First-principles data

Compound & Space group & Method & Energy of formation [eV/atom] \\
\hline
CoCuNbW & Pmm2, #25 & RPA@r2SCAN & 0.16 \\
AgGe2Te3 & C2/c & MACE-MPA-0 (machine-learned potential) & -0.09 \\